| crystal | space group | system | theory | remark | result |
|---|---|---|---|---|---|
| Y2NiMnO6 | P21/c | - | Boltzmann equation in r2SCAN+U | without scattering by spins | κ_L,max/κ_L,min at room temperature from the r²SCAN+U phonon BTE 1.15; lattice thermal conductivity along the least conductive direction at room temperature (BTE, r2SCAN+U) 7.15 W/(m K); r2SCAN+U BTE lattice thermal conductivity κ_lat at room temperature, averaged over x, y and z 7.64 W/(m K) |
| YMoB4 | Pbam, orthorhombic | - | derived from AMSET without the carriers' screening of phonons (r2SCAN's bands fitted to HSE06's, with spin-orbit coupling), and from the phonons' Boltzmann equation (r2SCAN) | - | dimensionless figure of merit at 900 K, optimized over hole concentration, with the phonon thermal conductivity scaled from 300 K 0.446 |
| PrThCo4 | Pmmm | - | r²SCAN | - | crystal density 8.89 g/cc; energy relative to the most stable decomposition products 31 meV/atom; electronic DOS g(E_F) 0.65 per eV per atom |
| MoPd7 | C2/m, monoclinic | (001) surface plane | r²SCAN | - | vacuum work function 4.60 eV |
| InPF6 | R-3, rhombohedral | - | r2SCAN+rVV10 | - | ΔE_f -2.66 eV atom⁻¹ |
| orthorhombic distrontium silicide | Pnma, orthorhombic | (001) surface plane | r²SCAN | - | surface formation energy 0.58 J m⁻² |
| Ti4As3 | I-43d, cubic | - | r2SCAN+rVV10 | - | ΔE_f -1.02 eV atom⁻¹ |
| fluorite-type radium fluoride | - | - | Meep, on r2SCAN with the gap of HSE06 | - | polarization extinction ratio (PER) of the wire grid at 193 nm 0.1 dB; wire-grid transmittance T at λ = 193 nm 97 % |
| Sr8Ni | Fm-3m | - | r2SCAN, with independent particles | - | thin-film extinction coefficient (k) at λ = 193 nm 0.94; film n at 193 nm 0.91 |
| cesium fluorosulfate | P21/c, monoclinic | - | BSE on r2SCAN | - | F K-edge linear dichroism 5.71 Mb; redshift of the first fluorine K-edge peak from the conduction band onset by the Bethe-Salpeter equation 4.9 eV |
| AgCuCdSiSe4 | I-4, tetragonal | - | r2SCAN's bands fitted to HSE06's (with spin-orbit coupling) | - | HSE06+SOC band gap of the bands used 1.32 eV |
| La2ZrO5 | C2/c, monoclinic | nonmagnetic calculation | r²SCAN | - | ΔE_f -3.73 eV atom⁻¹ |